First-principles data

- SrPbAlTaO6 [F-43m]: WC (remark: doubtful: it includes the strain energy of another functional's geometry) mixing energy relative to Sr2AlTaO6 and Pb2AlTaO6 in the Fm-3m structure -0.470 meV atom⁻¹